Computed values

Compound, Space group, Case, Functional, Surface energy γ [J m-2]
ZrTiCo4, F-43m, (311) surface, r2SCAN meta-GGA, 2.43